Computed values

rev-vdW-DF2 predicts that Mo substituted for one N atom in the top plane of the N-terminated ε-TaN(10-11) surface (optimized geometry has Mo off its nominal site) has a height of Mo relative to the top atomic plane of the clean surface of 0.68 Å, a Mo off-centering distance of 1.23 Å, a distance from the molybdenum atom to its nearest nitrogen neighbor of 2.19 Å, a distance from the molybdenum atom to its nearest tantalum neighbor of 2.51 Å, a q_Bader(Mo) of -0.23 e and a largest shift in a host atom's position of 0.14 Å.